According to DFT-r2SCAN, cubic perovskite SrFeO3 (space group Pm-3m) (+4.5% uniaxial strain along [001], other dimensions held) has an average DOS within approximately ±0.2 eV of the Fermi level of 0.135 states/eV per atom, a degree of spin polarisation around EF of 48.15 %, a largest atomic spin magnetic moment of 3.364 Bohr magnetons, a strain energy per atom of 16.09 meV atom⁻¹ and a uniaxial stress (+ tensile, − compressive) of 9.812 GPa. When unstrained SrFeO3 (cubic perovskite, Pm-3m) is measured, the ordered moment is 2.7 μB (for Fe, spiral order, near-stoichiometric oxygen).
At the r²SCAN+D3(BJ) level, SnCu₂Cl₆ (space group R3, no. 146) (-3% (0001) biaxial strain) shows a lowest optical phonon frequency at Γ (imaginary shown as negative) of 64.88 1/cm.
At the DFT-HSE06 level, WNbB (space group Cmcm, no. 63) shows a lowest optical phonon frequency at Γ (imaginary shown as negative) of 150.7 1/cm.
According to DFT-PBEsol, ordered Ge₀.₇₅Si₀.₂₅ (space group Pmma, no. 51) has a lowest optical phonon frequency at Γ (imaginary shown as negative) of 67.17 1/cm.
According to MS-PBEl, PtCu₃ (space group Pmm2, no. 25) has an average DOS within approximately ±0.2 eV of the Fermi level of 0.346 states/eV per atom and an average band velocity magnitude at EF of 6.167 10⁵ m/s.
At the DFT-PBEsol level, YLa₂Mg (space group P4mm, no. 99) (-1.6% (001) biaxial strain) shows a lowest optical phonon frequency at Γ (imaginary shown as negative) of 67.24 1/cm.
According to MACE-MPA-0 (machine-learned potential), Cd₃AsClI₂ (space group Pm, no. 6) (remark: without LO-TO splitting) has an ω_max(Γ) of 229 1/cm.
According to DFT-PBEsol, FeTi₄ (space group I4/m, no. 87) (+1.6% biaxial strain in (001), no Poisson relaxation) (remark: without LO-TO splitting) has an ω_max(Γ) of 267 1/cm.
According to DFT-HSE06, ordered HfGa₀.₅Al₁.₅ (space group R3̄m, no. 166) (remark: doubtful: it includes the strain energy of another functional's geometry) has a ΔEf of -0.49 eV/atom.
According to DFT-r2SCAN, SnZnAsSb (space group Cc, no. 9) (remark: without LO-TO splitting) has an ω_max(Γ) of 230 1/cm.
At the optB86b-vdW level, Sn₂Hg₂MgSe₅ (space group R3m, no. 160) shows an average DOS within approximately ±0.2 eV of the Fermi level of 0.206 states/eV per atom.
At the mBEEF level, InAlSiS (space group Cc, no. 9) shows a mh* (harmonic average over directions) of 0.406 m0 and a mixing energy relative to Al₂SiS and In₂SiS in the I4̄2d structure of -8.591 meV atom⁻¹.
According to PET-OMAD-S (machine-learned potential), PdNiO₂ (space group I4₁22, no. 98) has a transverse acoustic velocity vT in polycrystalline form of 2.434 km/s and a Debye temperature from elastic constants of 369.2 K.
At the HLE17 level, TiHfSi₂O₈ (space group C222, no. 21) (uniaxial strain ε = -0.75% along [010]) shows a calculated Eg^dir of 2.230 eV.
According to DFT-HSE06, RuWV₄ (space group Cmmm, no. 65) has an atomic volume of 13.4 A^3/atom.
At the DFT-PBEsol level, Mn₄Fe (space group I4/m, no. 87) (at the lattice parameters of FeNi₄) shows a mean NN distance of 2.436 Å and an average Mn-site bond length (12 nearest neighbors) of 2.463 Å.
At the rMS-RPBEl level, CuCo₂Ti₃ (space group P4/mmm, no. 123) (+1.5% (001) biaxial strain) shows an average DOS within approximately ±0.2 eV of the Fermi level of 0.681 states/eV per atom, a degree of spin polarisation around EF of 34.54 % and a largest atomic spin magnetic moment of 1.362 Bohr magnetons.
At the DFT-r2SCAN level, CsCl-type cobalt monosilicide (-2.25% biaxial strain in (001), no Poisson relaxation) shows a mean NN distance of 2.357 Å, a distance from cobalt to the closest atom in its first coordination shell of 2.357 Å and a maximum distance from Co to its first-shell neighbors of 2.357 Å.
At the PET-MAD-S 1.6 (machine-learned potential) level, Sn₂AlMgBa (space group I4̄m2, no. 119) (shear strain of +2.25% between the [001] and [100] directions) shows a strain energy per atom of 0.777 meV atom⁻¹ and a τ of 0.400 GPa.
According to MACE-MPA-0 (machine-learned potential), K3NaMoWO8 (space group P3m1) (+0.5% uniaxial strain along [11-20]) (remark: doubtful: the cells may differ in a second way, such as a distortion that only some of them made, so their differences needn't come from the stated change; without LO-TO splitting) has an ω_max(Γ) of 880 1/cm.
At the DFT-r2SCAN level, Pd₆Mg₄SbAs (space group C2/m, no. 12) shows an atomic volume of 16.1 A^3/atom.
According to DFT-HSE06, SbAlO₂S (space group P4mm, no. 99) has a calculated Eg^dir of 3.337 eV and a mh* (harmonic average over directions) of 0.450 m0.
According to r²SCAN+D3(BJ), InSbSe₃ (space group Cmc2₁, no. 36) has a ΔEf of -0.47 eV/atom.
At the DFT-PBEsol level, PbAgKF₆ (space group P312, no. 149) shows a me* of 0.97 m0.